Calculated properties

orthorhombic BaSrTi2O6 in Pmm2 by r2SCAN meta-GGA => average volume per atom 12.5 Å³ per atom